Calculated properties

| crystal | symmetry | case | theory | remark | result |
|---|---|---|---|---|---|
| beta-Ga2O3 | C2/m | P on O's site, on the O site with 3 Ga neighbours at a mean 1.91 Å, net spin 1 μB at charge +2 and 0 μB at charge +1, in a metastable form at charge +1 | HISS | one charge is never the lowest (negative U); the host also self-traps holes; such barriers missed their lab check, and real ones can be far lower | classical capture barrier from the configuration-coordinate curves (hole capture at charge +1) 0.53 eV; Marcus capture barrier (hole capture at charge +1) 0.40 eV |
| monoclinic HfO2 | - | pair made of C substituting for O and a vacant O site, on O bonded to 4 Hf at 2.20 Å on average and O bonded to 3 Hf at 2.08 Å on average, magnetization 1 μB per cell at charge +1 and 0 μB per cell at charge 0 | DD-r²SCAN | one charge is never the lowest (negative U); the host also self-traps holes; from an extrapolated curve; such barriers missed their lab check, and real ones can be far lower | classical capture barrier from the configuration-coordinate curves (hole capture at charge 0) 0.96 eV |
| hexagonal GaN | - | pair made of Fe substituting for Ga and a H interstitial defect, total spin moment of 5 μB in the +1 charge state and 4 μB in the 0 charge state, with a metastable structure in the 0 charge state | HISS | a lower electronic state was found; from an extrapolated curve; such barriers missed their lab check, and real ones can be far lower | classical capture barrier from the configuration-coordinate curves (electron capture at charge +1) 0.61 eV |
| rock-salt MgO | - | Hg substituting for Mg, overall spin moment 0 μB when the defect charge is 0, 1 μB when it is -1 | HSE06 | such barriers missed their lab check, and real ones can be far lower | classical capture barrier from the configuration-coordinate curves (electron capture at charge 0) 0.02 eV; Marcus capture barrier (electron capture at charge 0) 0.02 eV |
| Si2N2O | Cmc21 | Cu on Si's site, net spin 1 μB at charge -2 and 0 μB at charge -3 | r2SCAN | such barriers missed their lab check, and real ones can be far lower | classical capture barrier from the configuration-coordinate curves (electron capture at charge -2) 0.01 eV; Marcus capture barrier (electron capture at charge -2) 0.00 eV |
| 4H-SiC | - | pair made of B substituting for C and a vacant Si site, Si at the h site, C at the k site, total moment 1 μB for q = 0 and 2 μB for q = -1, metastable geometry for q = 0 | HSE06 | the same atoms are lower as another defect; may be a broken-symmetry spin state; from an extrapolated curve; such barriers missed their lab check, and real ones can be far lower | classical capture barrier from the configuration-coordinate curves (hole capture at charge -1) 0.78 eV |
| diamond cubic Si | - | pair made of a substitutional Ge dopant and a substitutional Zn dopant, overall spin moment 1 μB when the defect charge is -1, 0 μB when it is -2 | HSE06 | the carrier changes its orbital on the way; such barriers missed their lab check, and real ones can be far lower | classical capture barrier from the configuration-coordinate curves (electron capture at charge -1) 0.09 eV; Marcus capture barrier (electron capture at charge -1) 0.13 eV; Marcus capture barrier (hole capture at charge -2) 0.42 eV |
| diamond-cubic Ge | Fd-3m | C on Ge's site next to C on Ge's site, net spin 0 μB at charge 0 and 1 μB at charge -1 | HSE06 | a lower electronic state was found; the pair isn't bound at some charges; one vibration describes it poorly; such barriers missed their lab check, and real ones can be far lower | classical capture barrier from the configuration-coordinate curves (hole capture at charge -1) 0.11 eV |
| monoclinic ZrO2 | P21/c | Sn on Zr's site, net spin 0 μB at charge 0 and 1 μB at charge -1 | r2SCAN | one charge is never the lowest (negative U); the host also self-traps holes; such barriers missed their lab check, and real ones can be far lower | classical capture barrier from the configuration-coordinate curves (hole capture at charge -1) 1.81 eV |
| bixbyite In2O3 | - | Ag substituting for In, on In bonded to 6 O at 2.18 Å on average, magnetization 0 μB per cell at charge +2 and 1 μB per cell at charge +1 | DD-r²SCAN | a lower electronic state was found; the host also self-traps holes; such barriers missed their lab check, and real ones can be far lower | classical capture barrier from the configuration-coordinate curves (hole capture at charge +1) 0.00 eV; Marcus capture barrier (hole capture at charge +1) 0.01 eV |
| ordered Hf0.5Zr0.5O2 | Pc | Cr substituting for Hf, overall spin moment 2 μB when the defect charge is 0, 3 μB when it is -1 | r2SCAN | the host also self-traps holes; from an extrapolated curve; such barriers missed their lab check, and real ones can be far lower | classical capture barrier from the configuration-coordinate curves (hole capture at charge -1) 0.03 eV |
| fluorite CaF2 | - | H interstitial defect, overall spin moment 0 μB when the defect charge is +1, 1 μB when it is 0 | HISS | one charge is never the lowest (negative U); one vibration describes it poorly; from an extrapolated curve; such barriers missed their lab check, and real ones can be far lower | classical capture barrier from the configuration-coordinate curves (electron capture at charge +1) 0.62 eV; Marcus capture barrier (electron capture at charge +1) 0.41 eV |
| InGaZnO4 | P2/m | pair made of N substituting for O and Sn substituting for In, ordered cations, In site: 6 O, ⟨d⟩ = 2.19 Å, O site: 1 Ga + 3 In, ⟨d⟩ = 2.15 Å, M = 1 μB (q = +1) and 0 μB (q = 0) | DD-r²SCAN | the pair isn't bound at some charges; such barriers missed their lab check, and real ones can be far lower | classical capture barrier from the configuration-coordinate curves (electron capture at charge +1) 0.32 eV; Marcus capture barrier (electron capture at charge +1) 0.37 eV; classical capture barrier from the configuration-coordinate curves (hole capture at charge 0) 0.10 eV; Marcus capture barrier (hole capture at charge 0) 0.06 eV |
| wurtzite ZnO | P63mc | As substituting for Zn, overall spin moment 1 μB when the defect charge is +2, 0 μB when it is +1 | DD-r²SCAN | one charge is never the lowest (negative U); one vibration describes it poorly; from an extrapolated curve; such barriers missed their lab check, and real ones can be far lower | classical capture barrier from the configuration-coordinate curves (hole capture at charge +1) 0.01 eV |
| hexagonal La2O3 | P-3m1 | O self-interstitial, overall spin moment 1 μB when the defect charge is +1, 0 μB when it is 0 | HSE06 | one charge is never the lowest (negative U); the host also self-traps holes; from an extrapolated curve; such barriers missed their lab check, and real ones can be far lower | classical capture barrier from the configuration-coordinate curves (hole capture at charge 0) 0.09 eV; Marcus capture barrier (hole capture at charge 0) 0.10 eV |
| alpha-quartz SiO2 | P3221 | pair made of Mg substituting for Si and a vacant O site, total spin moment of 0 μB in the 0 charge state and 1 μB in the -1 charge state, with a metastable structure in the 0 charge state | r2SCAN | it has rearranged away from the named sites; the carrier changes its orbital on the way; one vibration describes it poorly; from an extrapolated curve; such barriers missed their lab check, and real ones can be far lower | classical capture barrier from the configuration-coordinate curves (electron capture at charge 0) 0.02 eV |
| tetragonal GeO2 | - | vacant O site, overall spin moment 0 μB when the defect charge is +2, 1 μB when it is +1 | r2SCAN | one charge is never the lowest (negative U); such barriers missed their lab check, and real ones can be far lower | classical capture barrier from the configuration-coordinate curves (hole capture at charge +1) 0.04 eV |
| zinc-blende InP | F-43m | Rh substituting for In, overall spin moment 2 μB when the defect charge is 0, 3 μB when it is -1 | r2SCAN | the spin is unsure; such barriers missed their lab check, and real ones can be far lower | classical capture barrier from the configuration-coordinate curves (electron capture at charge 0) 0.06 eV; Marcus capture barrier (electron capture at charge 0) 0.06 eV; Marcus capture barrier (hole capture at charge -1) 0.49 eV |
| wurtzite AlN | P63mc | Si on Al's site next to a vacancy of N, net spin 1 μB at charge -1 and 0 μB at charge -2, in a metastable form at charge -1 | HISS | one charge is never the lowest (negative U); such barriers missed their lab check, and real ones can be far lower | classical capture barrier from the configuration-coordinate curves (electron capture at charge -1) 0.11 eV; Marcus capture barrier (electron capture at charge -1) 0.04 eV |